First-principles data

We ran r²SCAN+SOC on the neutral V<sub>Au</sub> defect (site 4 of 4) in Au<sub>4</sub>In<sub>3</sub>Sb<sub>3</sub> [P3m1] (30-atom host supercell) and found that its N(E) within ~0.4 eV of E<sub>F</sub> is 0.355 states/eV per atom.

When Sc<sub>5</sub>PtIn<sub>4</sub>(101) surface [P4/mmm] (slab thickness = 9.6 Å) is calculated with SG4, the WF is 3.43 eV.

We ran HSE12s on the neutral Y<sub>Ni</sub> defect in YNi<sub>2</sub>Zn<sub>3</sub> [P6/mmm] (36-atom host supercell) and found that its N(E) within ~0.4 eV of E<sub>F</sub> is 0.436 states/eV per atom.

We ran DFT-HSE06 on NbCoAl<sub>5</sub> [P4/mmm] and found that its N(E) within ~0.4 eV of E<sub>F</sub> is 0.380 states/eV per atom.